First-principles data

formula & space group & system & method & remark & result & observed \\
\hline
α-WB & I41/amd & - & PBEsol with spin–orbit coupling & - & resistivity at 300 K (a) 15 μΩ cm; resistivity at 300 K (c) 21 μΩ cm & WB (β, Cmcm): resistivity = 86 μΩ cm; WB (β, orthorhombic Bf CrB-type, Cmcm): resistivity = 25 μΩ cm \\
alpha-potassium yttrium double tungstate & - & n-type carriers & r²SCAN with spin–orbit coupling & - & Seebeck coefficient at 600 K (doping 1e+18 per cm³) -776 μV/K; Seebeck coefficient at 600 K (doping 1e+19 per cm³) -577 μV/K; Seebeck coefficient at 600 K (doping 1e+20 per cm³) -379 μV/K; Seebeck coefficient at 600 K (doping 1e+21 per cm³) -180 μV/K & - \\
BaSr$_{11}$Al$_4$O$_{16}$F$_4$ & P422 & - & r2SCAN & signs depend on the cell's orientation & Pockels coefficient (r41) 0.19 pm/V & - \\
ordered Ba$_{0.5}$Sr$_{0.5}$O & P4/mmm & - & r2SCAN & - & nearest neighbours (Ba–O) 2.68 Å; nearest neighbours (Sr–O) 2.68 Å & - \\
BaGaAlS4 & P4/nbm & - & r²SCAN+rVV10 & - & rms displacement at 298 K (S, c) 0.096 Å; rms displacement at 298 K (S, perpendicular to c) 0.111 Å & - \\
SrAl2SiO3N2 & P212121 & holes & HSE06 with spin–orbit coupling & The holes are so heavy that they may hop rather than move in bands, which the calculation assumes & Seebeck coefficient at 300 K (doping 1e+18 per cm³) 708 μV/K; Seebeck coefficient at 300 K (doping 1e+19 per cm³) 510 μV/K; Seebeck coefficient at 300 K (doping 1e+20 per cm³) 312 μV/K; Seebeck coefficient at 300 K (doping 1e+21 per cm³) 121 μV/K & - \\
NdBi$_2$O$_4$I & P4/mmm & - & r2SCAN & - & rms displacement along one axis at 0 K (Nd) 0.033 Å; rms displacement along one axis at 0 K (Bi) 0.031 Å; rms displacement along one axis at 0 K (O) 0.057 Å; rms displacement along one axis at 0 K (I) 0.045 Å & - \\
YCu$_2$ & Imma & - & r2SCAN & - & rms displacement along one axis at 0 K (Y) 0.043 Å; rms displacement along one axis at 0 K (Cu) 0.048 Å & - \\